First-principles data

Fe4SiGe3 [Im-3m] by RPA@r2SCAN -> E_mix (ref. FeSi and FeGe, both Pm-3m) 13.01 meV atom⁻¹